DFT results

Within transition-state theory on optB88-vdW//r2SCAN+rVV10, (1,3-cyclohexadiene)(p-cymene)ruthenium adsorbed on a full inhibitor layer of butanethiol (bound by BuSH → C4H9S* + ½ H2; 5.6 per nm²) on clean TiN (100) facet (surface cell area 1.78 nm²) (remark: not checked against measurements; its electronic state is in doubt; the reference layer relaxed to a lower form; with estimated vibrations) is found to have a lg(k_des/s⁻¹), molecular desorption, T = 150 °C of 11.3 and a lg(k_des/s⁻¹), molecular desorption, T = 250 °C of 12.8.

Within transition-state theory on HSE06-D3(BJ)//r2SCAN+rVV10, H2 adsorbed on amorphous SiO2 with 4.1 OH per nm² after the reaction O-H* + CoCp(CO)2 → O-Co(CO)2* + CpH (surface cell area 1.45 nm²) (remark: not checked against measurements; one patch of a glass that a learned potential made; the precursor's own reaction is doubtful; the slab has a lower form) is found to have a lg(k_des/s⁻¹), molecular desorption, T = 150 °C of 12.3, a lg(k_des/s⁻¹), molecular desorption, T = 250 °C of 12.2, a lg(k_des/s⁻¹), molecular desorption, T = 350 °C of 12.1 and a lg(k_des/s⁻¹), molecular desorption, T = 450 °C of 12.1.

Bis(acetylacetonato)dicarbonylruthenium adsorbed on a full inhibitor layer of butanethiol (bound by BuSH → C4H9S* + ½ H2; 6.1 per nm²) on Cu(111) (clean surface) (surface cell area 1.48 nm²) was studied in transition-state theory on optB88-vdW//r2SCAN+rVV10 (remark: not checked against measurements; with estimated vibrations), where its lg(k_des/s⁻¹), molecular desorption, T = 150 °C equals 12.6.